When polar orthorhombic (Pca21) HfO2 with Si on 6.25% of the cation sites ((111) film at -1% biaxial strain, one quasi-random Hf30Si2O64 cell) is calculated with r2SCAN+rVV10, the effective coordination number (ECN) of Si is 4.8, the average bond length lav of Si is 1.751 Å, the effective coordination number (ECN) of Hf is 6.4, the average bond length lav of Hf is 2.111 Å, the effective coordination number (ECN) of O is 3.1 and the average bond length lav of O is 2.068 Å. When 3C-SiC (F-43m) containing 1.8×10²¹ cm⁻³ of substitutional Ga_Si (3.7% of the Si sublattice) (periodic array of neutral dopants, at the undoped r2SCAN lattice, no spin-orbit coupling) is calculated with LAK on r2SCAN geometries (remark: the same calculation in HSE06 missed its lab check), the optical effective mass of holes m*_opt is 0.790 m₀ and the unscreened plasma energy ħω_p is 1.77 eV. When one HCl molecule in amorphous hydrogenated carbon (a-C:H) containing 36 at.% hydrogen (C96H54 model) (at one cell's bottleneck, in a ring of 17 C atoms, centred 1.51 Å from the nearest atom of the undisturbed glass, closest contact H to C 1.92 Å) is calculated with r2SCAN on r2SCAN+rVV10 geometries (remark: not checked against measurements; the glass is a bond-switching model; for the intact gas, which may also react with the glass), the Ea for permeation (highest transition state on the easiest route through the glass vs. the free gas) is 2.79 eV and the percolation barrier for diffusion through the glass, measured from the deepest site is 2.79 eV. We ran HSE06 on r2SCAN geometries on an O atom (bonded to 1 In and 2 Ga; 3.39 Å from the defect) at an O vacancy holding one H (charge +1; as H on metal; the missing O was bonded to 1 In, 1 Ga and 2 Zn; nearest metals Ga at 1.9 Å, Zn at 2.0 Å, In at 2.1 Å, Zn at 2.6 Å and Ga at 3.5 Å) in a-InGaZnO4 (cooling rate 270 K/ps) (remark: such values missed their lab check; a learned potential made the glass) and found that its C_Q(¹⁷O) is 5.20 MHz. We ran ωB97M-V/C-PCM//B3LYP-D4 with no outer waters on the aqueous equilibrium [Fe(H2O)6]²⁺ + C5H7O2⁻ ⇌ [Fe(C5H7O2)(H2O)4]⁺ + 2 H2O (ligand, in any protonation state: acetylacetonate) (remark: the same calculation in ωB97M-V/SMD missed its lab check) and found that its log stability constant (log₁₀ K) at 25 °C is 19.5. We ran r²SCAN on an O vacancy near the interface of La-doped HfO2/SiO2 on Si(001) (4.8 Å into the amorphous HfO2 from interface 2, the first interface of SiO2 with HfO2, total charge +1, reaction: H in the O vacancy → the vacancy + H on a nearby anion) (remark: one path at one site in one model; the products have a lower arrangement; only H's modes are counted; not checked against measurements) and found that its ZPE correction to Ea,fwd with ordinary hydrogen (protium) is -0.070 eV, its ZPE correction to Ea,fwd with D in place of H is -0.050 eV, its ZPE correction to the reverse activation energy (H) is -0.173 eV, its ΔZPE of the reverse barrier with deuterium is -0.123 eV, its ZPE correction to the reaction energy (H) is 0.103 eV and its reaction-energy shift from zero-point motion for ²H is 0.073 eV. We ran rev-vdW-DF2 on the reaction cyclo[CCCH2CHCHCCH2CH]* → cyclo[CCCH2CHCHCCHCH]* + H* on Rh(111) and found that its C-H bond length in the transition state (breaking bond) is 1.49 Å, its magnitude of the imaginary frequency at the transition state in the rigid-slab approximation is 876 cm⁻¹, its net Bader charge on the adsorbate in the activated complex is -0.57 e and its E_ZPE(TS) − E_ZPE(IS) is -0.16 eV. We ran r²SCAN on a Zn atom (neighbours O at 2.02, 2.06, 2.11 and 2.16 Å; H at 1.76 Å; nearest metal In at 2.98 Å; 1.76 Å from the defect) at an O vacancy holding two H (charge +1; as two H on metals; the missing O was bonded to 1 In and 3 Zn; nearest metals Zn at 1.8 Å, Zn at 2.1 Å, In at 2.1 Å, Zn at 2.6 Å and Zn at 3.5 Å) in amorphous In-Ga-Zn oxide (In:Ga:Zn = 1:1:2) (remark: a learned potential made the glass; this form is never the stable one in HSE06) and found that its s-channel spin population in the atom's projector augmented-wave sphere is 0.002 electrons, its α minus β p-electron population in the atom's PAW sphere is 0.009 electrons and its on-site d spin population (PAW sphere) is 0.035 electrons. When dissociative electron capture by gaseous NiOF to give NiO + F⁻ is calculated with B2GP-PLYP-D3(BJ)//ωB97X-D3(BJ) (remark: not checked against measurements; the double hybrid and the other functionals disagree; spin-contaminated), the 0 K thermochemical threshold energy is 2.24 eV. When solid Si2I6 (molecular crystal, space group R-3, 1 formula unit per primitive cell) is calculated with r2SCAN-D4//rev-vdW-DF2 (remark: the same calculation in rev-vdW-DF2 missed its lab check on differences between like compounds; melting and decomposition are ignored), the base-10 logarithm of the vapor pressure in Pa at 25 °C is 0.5, the base-10 logarithm of the vapor pressure in Pa at 125 °C is 4.1, the base-10 logarithm of the vapor pressure in Pa at 175 °C is 5.3, the base-10 logarithm of the vapor pressure in Pa at 225 °C is 6.3 and the T_subl at p_sat = 1 Torr is 336 K. We ran PBEsol on vanadium at a substitutional site in 3C-metallic silver and found that its solute local moment is 2.6 Bohr magnetons and its change in total magnetic moment due to the defect is 3.4 Bohr magnetons. We ran HSE06 on an O vacancy with added F near the interface of amorphous Al2O3 on amorphous In3GaZn2O8 (0.4 Å into the amorphous In3GaZn2O8 from interface 1) (remark: one site in one model; a lower structure may be missing; not checked against measurements) and found that its DFT reaction energy of passivation against F2 molecules, EF at mid-gap in amorphous In3GaZn2O8 (negative values exothermic) is -2.56 eV and its ΔE_pass for HF → passivated defect + 1/2 H2, EF at midgap of a-In3GaZn2O8 (negative = exothermic) is 0.34 eV. We ran r2SCAN+rVV10 on HF-adsorbed fluorinated m-ZrO2(-111) (rearranged, with surface F, 3.0 HF/nm²) (1.33 nm² cell) (remark: a rebuilt layer, which a real surface needn't reach; from a provisional projection) and found that its mean ICOHP prior to modification of the retained back-bonds to F and O neighbours, for surface Zr later bound to 1 newly introduced F is -3.76 eV and its bond-averaged ICOHP after surface treatment for the surviving backbonds to F and O of a surface Zr atom with 1 newly attached F is -3.59 eV. We ran harmonic transition-state theory on r2SCAN+rVV10//rev-vdW-DF2 on SiFN(CH3)2(ads) → N(CH3)2(ads) + SiF(ads) on hexagonal MoSi2(10-11) (Si termination) (remark: the same calculation in rev-vdW-DF2 missed its lab check on barriers; no saddle was found on the path) and found that its log10 of the rate constant of the forward reaction in s⁻¹ at 200 °C is 8.1, its log10 of the rate constant of the forward reaction in s⁻¹ at 300 °C is 9.2, its log10 of the rate constant of the forward reaction in s⁻¹ at 400 °C is 9.9 and its log10 of the reverse reaction rate per site in s⁻¹ at unit coverages and 300 °C is 8.7. When a rutile cell of 8 TiO2 formula units with 2 Ti replaced with Al and 1 O atom removed (lowest arrangement found, (001) film clamped to the lattice of RuO2, space group Cm, the ideal rutile cell's axes a ≤ b) is calculated with LDA (remark: not checked against measurements), the unit-cell edge length a is 4.431 Å, the unit-cell edge length b is 4.431 Å, the c-axis length is 2.962 Å, the volume per f.u. is 29.06 Å3 and the maximum lattice angle deviation from 90° is 1.7 °. When HBr attack on an InCl2(H2O)-PH2 cluster representing InP with In–P bond rupture in aqueous medium (3 further explicit waters, etchant at 1 mol/L, its parts already together, a path on which the metal first binds the new group) is calculated with LC-ωPBE-D3(BJ)/SMD//B3LYP-D4 (remark: this method missed its lab check; includes the metal's uptake of water; the metal may hold too few waters), the ΔGPC relative to isolated reactants (T = 25 °C) is -33.1 kJ/mol.